{"formula": "calcium molybdenum oxide (Ca3Mo2O7)", "sg": "Cc", "xc": "r²SCAN+DMFT at 600 K", "fractional character of one magnetic ion type at the poorer band-gap edge from DMFT [%]": 0.00}
{"formula": "sodium iron fluoride (NaFeF4)", "sg": "P2_1/c", "xc": "PBEsol+DMFT at 600 K", "fractional character of one magnetic ion type at the poorer band-gap edge from DMFT [%]": 60}
{"formula": "grattarolaite (Fe3O3(PO4))", "xc": "PBEsol+DMFT at 600 K", "fractional character of one magnetic ion type at the poorer band-gap edge from DMFT [%]": 43}